Calculated properties

Within r2SCAN, H in an interstitial position neighboring H in an interstitial position in 2H-molybdenum disulfide (P63/mmc) (2H polytype, at the measured lattice, charge 0, Ci symmetry) is found to have a bond length H-H (at the defect) of 0.750 Å and a net spin moment of 0 μB.